Crystal; Space group; Functional; Remark; Result
CuAlBr4; P-42c, no. 112; GW (G0W0@r²SCAN); -; "Z_VBM 0.72; Z(CBM) 0.83"
MnNiPtAl; I-4m2, no. 119; r2SCAN meta-GGA; -; "3d orbital population per Mn atom (occupied states) 5.6; EF-referenced center of mass of the occupied Mn 3d partial DOS -3.08 eV; 3d orbital population per Ni atom (occupied states) 8.9; EF-referenced center of mass of the occupied Ni 3d partial DOS -2.26 eV; 5d orbital population per Pt atom (occupied states) 9.0; EF-referenced center of mass of the occupied Pt 5d partial DOS -4.41 eV"
HoIrSi; Pnma, no. 62; r2SCAN meta-GGA; metallic, and in good metals electrons carry most of the heat; "K/G 1.93; longitudinal sound velocity vL 4.71 km/s; shear wave velocity 2.61 km/s; Debye-averaged speed of sound 2.90 km/s; Debye characteristic temperature 332 K; minimum lattice thermal conductivity κ_min 0.82 W/(m K)"
NbI3BrCl; P-1, no. 2; r²SCAN+rVV10; -; "average QTAIM atomic volume of Nb 13.3 Å3; average QTAIM atomic volume of I 43.4 Å3; average QTAIM atomic volume of Br 34.2 Å3; average QTAIM atomic volume of Cl 30.9 Å3"
YbZrAs2; R-3m, no. 166; r2SCAN meta-GGA; -; volume per atom 22.1 Å3/atom
Ca2Ni3PtSb4; P-4m2, no. 115; r2SCAN meta-GGA; -; "CIELAB lightness L* 71; colour parameter a* 6; CIE b* 4; chroma C* 7"
PdCm2O4; Cmce, no. 64; r2SCAN meta-GGA; -; Cm spin moment magnitude (with SOC) 6.10 μ_B
RbGdTeS; R3m, no. 160; r²SCAN+rVV10; -; "average QTAIM atomic volume of Rb 28.6 Å3; average QTAIM atomic volume of Gd 18.1 Å3; average QTAIM atomic volume of Te 46.2 Å3; average QTAIM atomic volume of S 35.6 Å3"